Task: estimate the r2SCAN+D4 result for LuSCl [Pbcn].
Answer: atomic volume 29.6 Å³/atom

Task: estimate the r2SCAN+rVV10 result for NaPa3O8 [I4/mmm].
Answer: atomic volume 12.7 Å³/atom

Task: estimate the r2SCAN+rVV10 result for K2HCl [P4/mmm].
Answer: atomic volume 27.9 Å³/atom

Task: estimate the r2SCAN+rVV10 result for Cs3Ca2Cl7 [I4/mmm].
Answer: atomic volume 33.1 Å³/atom